K2LiAs (R3m) (on the lattice of K2LiSb) was studied in r2SCAN+D3(BJ), where its calculated smallest direct gap equals 0.865 eV.
monoclinic LaLuY2O6 (Pm, #6) ([100] axis strained uniaxially by +0.5%) was studied in r²SCAN, where its calculated smallest direct gap equals 4.516 eV.